Formula & Space group & Functional & Average QTAIM charge of Ba [e] & Average QTAIM charge of Sr [e] & Average QTAIM charge of La [e] & Average QTAIM charge of Rh [e] \\
\hline
BaSr$_2$LaRh & P4/mmm, tetragonal & r2SCAN & 0.32 & 1.02 & 0.48 & -2.55 \\